{"formula": "CuBeSi3", "sg": "P3m1, #156", "xc": "r2SCAN", "calculated E_g [eV]": 0.0}